With PBEsol on r²SCAN+rVV10 geometries, we obtain for bulk Al₀.₆₇Sc₀.₃₃N in the B4 (wurtzite) phase (ordered alloy with zigzag chains of the rarer cation, at +2% biaxial strain in its (0001) plane) (remark: not checked against measurements) an optical permittivity normal to (0001) of 5.82.